Calculated properties

formula, space group, method, formation energy [eV per atom]
Sn3GeSe8, #10, rVV10, -0.24